Simulation summary

When gaseous ReO2F2⁻ (singlet, anion of: difluorodioxorhenium) is calculated with ωB97X-D3(BJ), the Re–O distance (center to ligand) is 1.702 Å, the Re–F distance (center to ligand) is 1.939 Å, the F–Re–F angle is 78 °, the smallest F–Re–O bond angle is 97 °, the widest angle at rhenium between Re–F and Re–O bonds is 142 ° and the O–Re–O angle is 109 °.
We ran PBE0-D3(BJ) on gaseous ReO3Cl and found that its Re-O bond distance, center to ligand is 1.685 Å, its Re-Cl bond distance, center to ligand is 2.223 Å, its central Re atomic charge from intrinsic atomic orbitals is 1.95 e and its Q$_{Bader}$ of the central Re is 2.80 e.
When gaseous ReO(NH2)⁺ (quartet, cation of: amidooxorhenium) is calculated with ωB97X-D3(BJ), the Re–O distance is 1.651 Å, the Re–N distance is 1.869 Å and the angle N-Re-O is 128 °.
When gaseous ReO2Cl2⁺ (singlet, cation of: dichlorodioxorhenium) is calculated with ωB97X-D3(BJ), the Re–O distance (center to ligand) is 1.653 Å, the Re–Cl distance (center to ligand) is 2.164 Å, the Cl–Re–Cl angle is 113 °, the angle Cl-Re-O is 109 ° and the O–Re–O angle is 107 °.
When gaseous ReO3 (name: rhenium trioxide) is calculated with ωB97X-D3(BJ), the Re–O distance (center to ligand) is 1.695 Å and the O–Re–O angle is 116 °.
We ran ωB97X-D3(BJ) on gaseous ReO2Br⁺ (doublet, cation of: bromodioxorhenium) and found that its Re–O distance (center to ligand) is 1.656 Å, its Re–Br distance is 2.295 Å, its angle Br-Re-O is 116 ° and its O–Re–O angle is 111 °.
When gaseous ReO2Cl3⁻ (doublet, anion of: trichlorodioxorhenium) is calculated with ωB97X-D3(BJ), the Re–O distance (center to ligand) is 1.695 Å, the minimum Re–Cl distance between central atom and ligand is 2.318 Å, the longest Re(center)–Cl(ligand) distance is 2.379 Å, the smallest Cl–Re–Cl bond angle is 87 °, the largest ∠Cl–Re–Cl is 174 ° and the smallest Cl–Re–O bond angle is 92 °.
When gaseous ReOF (name: fluorooxorhenium) is calculated with ωB97X-D3(BJ), the Re–O distance is 1.660 Å, the Re–F distance is 1.848 Å and the angle F-Re-O is 142 °.
We ran ωB97X-D3(BJ) on gaseous ReO2Me⁺ (doublet, cation of: methyldioxorhenium) and found that its Re–O distance (center to ligand) is 1.655 Å, its Re–C distance is 2.025 Å, its angle C-Re-O is 108 ° and its O–Re–O angle is 110 °.
We ran ωB97X-D3(BJ) on gaseous ReO3(NH2) (name: amidotrioxorhenium) and found that its Re–O distance (center to ligand) is 1.692 Å, its Re–N distance is 1.915 Å, its smallest N–Re–O bond angle is 107 °, its widest angle at rhenium between Re–N and Re–O bonds is 111 °, its smallest O–Re–O bond angle is 110 ° and its largest ∠O–Re–O is 113 °.
We ran ωB97X-D3(BJ) on gaseous ReO2F2⁺ (singlet, cation of: difluorodioxorhenium) and found that its Re–O distance (center to ligand) is 1.645 Å, its Re–F distance (center to ligand) is 1.791 Å, its F–Re–F angle is 115 °, its angle F-Re-O is 109 ° and its O–Re–O angle is 106 °.
We ran ωB97X-D3(BJ) on gaseous ReOCl⁺ (quartet, cation of: chlorooxorhenium) and found that its Re–O distance is 1.646 Å, its Re–Cl distance is 2.167 Å and its angle Cl-Re-O is 131 °.
When gaseous Re(OH)4 (name: tetrahydroxorhenium) is calculated with ωB97X-D3(BJ), the Re–O distance (center to ligand) is 1.883 Å, the smallest O–Re–O bond angle is 90 ° and the largest ∠O–Re–O is 176 °.
When gaseous ReOF5⁺ (doublet, cation of: pentafluorooxorhenium) is calculated with ωB97X-D3(BJ), the Re–O distance is 1.628 Å, the minimum Re–F distance between central atom and ligand is 1.796 Å, the longest Re(center)–F(ligand) distance is 2.582 Å, the smallest F–Re–F bond angle is 76 °, the largest ∠F–Re–F is 155 ° and the smallest F–Re–O bond angle is 102 °.
We ran ωB97X-D3(BJ) on gaseous ReO2Cl3⁺ (doublet, cation of: trichlorodioxorhenium) and found that its Re–O distance (center to ligand) is 1.655 Å, its minimum Re–Cl distance between central atom and ligand is 2.201 Å, its longest Re(center)–Cl(ligand) distance is 2.382 Å, its smallest Cl–Re–Cl bond angle is 64 °, its largest ∠Cl–Re–Cl is 148 ° and its smallest Cl–Re–O bond angle is 96 °.